Simulation summary

One NO molecule in TiSi2O6 glass (at one cell's bottleneck, in a ring of 3 Ti, 3 Si and 6 O atoms, centred 2.16 Å from the nearest atom of the undisturbed glass, closest contact N to O 2.32 Å) was studied in transition-state theory on r²SCAN+rVV10 (remark: not checked against measurements; a learned potential made the glass; the search can miss sites where the gas takes an electron or reacts; uncertain by an order of magnitude or more; a real film may be far more permeable), where its log10 permeability coefficient (mol m⁻¹ s⁻¹ Pa⁻¹) for that cell at 200 °C, dilute gas equals -23.5, its log10 permeability coefficient (mol m⁻¹ s⁻¹ Pa⁻¹) for that cell at 400 °C, dilute gas equals -21.2 and its log10 permeability coefficient (mol m⁻¹ s⁻¹ Pa⁻¹) for that cell at 900 °C, dilute gas equals -18.7.
One H2 molecule in LaAlO3 glass (at one cell's bottleneck, in a ring of 2 Al, 2 La and 4 O atoms, centred 1.79 Å from the nearest atom of the undisturbed glass, closest contact H to O 1.81 Å) was studied in transition-state theory on r²SCAN+rVV10 (remark: not checked against measurements; a learned potential made the glass; for the intact gas, which may also react with the glass; uncertain by an order of magnitude or more; a real film may be far more permeable), where its log10 permeability coefficient (mol m⁻¹ s⁻¹ Pa⁻¹) for that cell at 25 °C, dilute gas equals -35.7, its log10 permeability coefficient (mol m⁻¹ s⁻¹ Pa⁻¹) for that cell at 200 °C, dilute gas equals -27.6 and its log10 permeability coefficient (mol m⁻¹ s⁻¹ Pa⁻¹) for that cell at 400 °C, dilute gas equals -23.5.